DFT results

1. gaseous WOF4(NHMe2)⁺, doublet, in loosely held pieces, cation of: (dimethylamine)tetrafluorooxotungsten: ωB97X-D3(BJ) Hirshfeld atomic spin population of each F 0.00
2. gaseous WOF4(AsH3)⁻, doublet, anion of: (arsine)tetrafluorooxotungsten: ωB97X-D3(BJ) Hirshfeld atomic spin population of each F 0.05, Hirshfeld spin population on the arsine ligand 0.00